{"formula": "amorphous HfO2 surface bearing 6.7 OH groups per nm²", "case": "(cyclopentadienyl)trimethoxohafnium adsorbed on a full inhibitor layer of (dimethylamino)trimethylsilane (bound by SiMe3(NMe2) + H* → SiC3H9* + C2H7N; 2.5 per nm²), less one molecule per cell,, 1.19 nm² cell", "xc": "transition-state theory on r²SCAN+rVV10", "remark": "not checked against measurements; one patch of a glass that a learned potential made; with estimated vibrations", "Arrhenius activation energy of molecular desorption at 250 °C [eV]": 1.58, "log10(ν_des / s⁻¹) for desorption of the intact molecule at 250 °C": 23.2, "log10 of the rate constant for non-dissociative desorption in s⁻¹ at 150 °C": 4.4, "log10 of the rate constant for non-dissociative desorption in s⁻¹ at 250 °C": 8.0, "log10 of the rate constant for non-dissociative desorption in s⁻¹ at 350 °C": 10.5}
{"formula": "clean TiN(100)", "case": "WOCl4 adsorbed on a full inhibitor layer of butanethiol (bound by BuSH → C4H9S* + ½ H2; 5.6 per nm²), 1.78 nm² cell", "xc": "transition-state theory on optB88-vdW//r²SCAN+rVV10", "remark": "not checked against measurements; the adsorbed precursor is ionized, so this holds only at about one per cell; the reference layer relaxed to a lower form; with estimated vibrations", "Arrhenius activation energy of molecular desorption at 400 °C [eV]": 0.70, "log10 of the rate constant for non-dissociative desorption in s⁻¹ at 250 °C": 10.0, "log10 of the rate constant for non-dissociative desorption in s⁻¹ at 400 °C": 11.5, "log10 of the rate constant for non-dissociative desorption in s⁻¹ at 550 °C": 12.4}